Simulation summary

Calculations on W<sub>4</sub>S<sub>3</sub>Se<sub>5</sub> (P3m1, trigonal) (P3m1 ordering, 15% unlike pairs) with GFN1-xTB (tight binding) yield an E<sub>rel</sub> (reference: P3m1 ordering, 30% unlike pairs) of 8.153 meV per atom.